Ni at the Σ5(001) twist GB in fcc Cu, 1.56 solutes per nm² of boundary by r2SCAN (remark: this method missed its lab check; the solute's site lies off the boundary plane) → lowest segregation energy E_seg,min with respect to the most stable solute site in bulk Cu (negative if bound) 0.01 eV